{"formula": "Sc6BiP4", "sg": "Cmcm", "xc": "r²SCAN", "C_abs/V of a small sphere in water (400–700 nm) [μm²/μm³]": 13, "C_abs/V of a small sphere in water (700–1350 nm) [μm²/μm³]": 6.7}